We ran r2SCAN, for the best-conducting or the mean polarisation on Nb$_3$Si (I$\bar{4}$) (remark: above a zero of ε1 at 0.44 eV that is too damped to count) and found that its energy of the lowest plasmon for the best-conducting or the mean polarisation is 19.93 eV. When Cu$_2$In$_2$MgS$_5$ (Cm) is calculated with Boltzmann equation in r2SCAN, the share of the lattice thermal conductivity that is tunnelling between modes at 300 K by the Boltzmann equation in r2SCAN is 3.00 %, the ratio of the lattice thermal conductivity in r2SCAN at 300 K in the best direction to that in the worst is 1.22, the lattice thermal conductivity in r2SCAN at 300 K in the worst direction is 5.11 W/(m K), the mean width of the phonons, as a share of their frequency, in r2SCAN at 300 K is 2.9 % and the mean lattice thermal conductivity at 300 K by the Boltzmann equation in r2SCAN is 5.53 W/(m K). When AlC$_2$Nb$_4$ (P6$_3$/mmc) is calculated with DFT (r2SCAN), the shear modulus is 120 GPa and the Young's modulus is 301 GPa. We ran DFT (r2SCAN) on YMg4Cu (Cmmm) and found that its net magnetic moment is 0.0 μB per atom. When CuGeInS$_4$ (I$\bar{4}$) is calculated with HSE06 with spin-orbit coupling, the excess of the least direct gap over the band gap by HSE06 with spin-orbit coupling is 0.00 eV and the narrowing of HSE06's band gap by spin-orbit coupling is 0.00 eV. When MgCd4Te5 (I-4) is calculated with r2SCAN+rVV10, the volume is 34 Å³ per atom. We ran r2SCAN+rVV10 on BiSeY$_2$ (R$\bar{3}$m) and found that its volume is 27 Å³ per atom. When Magnéli phase O$_9$V$_5$ is calculated with r2SCAN+U, the energy given off in reacting with ice is 0.47 eV per molecule. We ran phonons alone in r2SCAN, at 300 K on InMg$_4$Ni (P4/mmm) (spin-orbit: if heavy) and found that its phonon-limited resistivity at 300 K is 7.21 μΩ cm and its mean free path of electrons at 300 K in r2SCAN, with any correction for spin-orbit coupling is 16.2 nm. We ran r2SCAN+rVV10 on CdMg$_2$S$_5$Zn$_2$ (Imm2) and found that its change of the mean refractive index with pressure is 0.87 10⁻³ per GPa, its largest stress-optic coefficient is 18.34 per TPa, its largest acousto-optic figure of merit for longitudinal sound is 1.09 10⁻¹⁵ s³/kg and its largest Brillouin figure n⁷p²/ρv is 53.0 10⁻⁹ m² s/kg. We ran hybrid DFT (HSE06) on Au$_4$O$_4$Si (P4$_2$/n) and found that its computed least direct gap is 1.99 eV. When the (100) surface of GaPO$_4$ (gallium orthophosphate) (I$\bar{4}$) is calculated with DFT (r2SCAN), the ionization potential is 8.9 eV. When AlGePt (F$\bar{4}$3m) is calculated with DFT (r2SCAN), the volume is 17 Å³ per atom. When CaGa$_3$LaS$_7$ (Cmm2) is calculated with hybrid DFT (HSE06), the computed least direct gap is 3.38 eV. We ran DFT (r2SCAN) on the (111) surface of AlB$_6$Cr$_4$ (Cmmm) and found that its surface energy is 2.4 J/m². We ran DFT (r2SCAN) on Nb$_2$O$_6$RbSr (P4/mmm) and found that its density is 5.75 g/cm³, its energy above competing phases is -16 meV/atom, its cohesive energy is 6.19 eV/atom and its states at Fermi level is 0.18 per eV per atom. When the (131) surface of Sr$_2$SiO$_4$ (strontium orthosilicate) (Cmc2$_1$) is calculated with DFT (r2SCAN) (remark: perhaps lowered by a distortion), the surface energy is 0.0 J/m². When orthorhombic calcium zirconium oxide (Pnma) is calculated with DFT (r2SCAN), the lattice thermal conductivity in its best direction at 300 K by the Boltzmann equation in r2SCAN is 4.65 W/(m K) and the rise in the lattice thermal conductivity in r2SCAN at 300 K with one isotope of each element is 0.89 %. When GeLaSn (Cmcm) is calculated with DFT (r2SCAN), the ratio of the second-greatest to the greatest of the three principal plasma energies is 0.78, the share of sunlight that a flat surface absorbs is 46 %, the transmittance of daylight through a film 10 nm thick is 32 %, the plasmonic quality −ε1/ε2 at 633 nm is 0.00, the reflectance at 633 nm is 51 % and the contrast of the reflectance between polarisations at 633 nm is 18 points. When Ag$_2$IrSc$_3$ (Cmmm) is calculated with DFT (r2SCAN), the formation energy is -0.6 eV per atom. When In$_6$IrO$_{12}$ (R$\bar{3}$) is calculated with DFT (r2SCAN), the formation energy is -1.6 eV per atom. When SnTe$_2$ (tin ditelluride) (I$\bar{4}$2d) is calculated with HSE06+D3, the computed band gap is 0.7 eV. When the (10$\bar{1}$1) surface of GaHf$_2$N (P6$_3$/mmc) is calculated with DFT (r2SCAN), the surface energy is 1.8 J/m². When the (211) surface of Ag$_3$HfNaTe$_4$ (P$\bar{4}$3m) is calculated with DFT (r2SCAN), the surface energy is 0.4 J/m². When BaCu$_2$GeS$_4$ (P3$_1$21) (temperature: 600, bands: hse06, doping: 19) is calculated with Boltzmann transport at a constant relaxation time (r2SCAN's bands fitted to HSE06's, with spin-orbit coupling), the Seebeck coefficient with 10¹⁹ holes per cm³ at 600 K from the bands alone is 417 μV/K, the conductivity mass with 10¹⁹ holes per cm³ at 600 K is 1.49 mₑ, the complexity factor with 10¹⁹ holes per cm³ at 600 K is 0.8, the peak power factor with holes at 600 K for 10 fs is 10.1 μW/(cm K²), the peak power factor with holes at 600 K for 10 fs along the best axis is 12.5 μW/(cm K²) and the ratio of the best axis's peak power factor with holes at 600 K to the worst axis's at that doping is 1.7. When BaCu2SnSe4 (Ama2) is calculated with r2SCAN+rVV10, the lattice thermal conductivity along a at 300 K by the Boltzmann equation in r2SCAN is 1.34 W/(m K), the lattice thermal conductivity along b at 300 K by the Boltzmann equation in r2SCAN is 1.08 W/(m K), the lattice thermal conductivity along c at 300 K by the Boltzmann equation in r2SCAN is 1.55 W/(m K), the free path beyond which half of the heat is carried at 300 K by the Boltzmann equation in r2SCAN is 41.2 nm, the mean lattice thermal conductivity with one isotope of each element at 300 K by the Boltzmann equation in r2SCAN is 1.33 W/(m K) and the share of the heat-carrying phonons' scattering that is by four-phonon collisions at 300 K by the Boltzmann equation in r2SCAN is 7.6 %. We ran hybrid DFT (HSE06) on FO$_2$RbSe (P2$_1$/m) and found that its computed least direct gap is 4.86 eV. When Fe3Ni (Fm-3m) is calculated with DFT (r2SCAN), the formation energy is 0.0 eV per atom. When Ag$_2$HgS$_3$SiTe (Cm) is calculated with hybrid DFT (HSE06), the computed least direct gap is 1.33 eV. We ran DFT (r2SCAN) on S$_2$SeZr$_2$ (C2/m) and found that its volume is 22 Å³ per atom. When ThCr2Si2-type Co$_2$P$_2$Sm is calculated with DFT (r2SCAN) (remark: 4f moments left out; the magnetic order is undecided), the largest atomic moment is 0.88 μB, the magnetisation is 0.27 T, the size of the spin polarisation at Fermi level is 2 % and the lead of parallel spins over the best other order is 0.0 meV per magnetic atom. When Cu$_4$Ge$_4$Sc$_3$ (Immm) is calculated with isotropic Eliashberg theory in r2SCAN, the superconducting temperature by isotropic Eliashberg theory is 0.0 K.